Calculated properties

According to HSE12s, LaCu2Al3 (P6/mmm) has a theoretical electronic band gap of 0.00 eV.
At the LDA+SOC level, VPt (Pm-3m) (with the lattice vectors of VRu) shows a maximum local spin moment of 0.298 Bohr magnetons and a maximum absolute local orbital moment of 0.003 Bohr magnetons.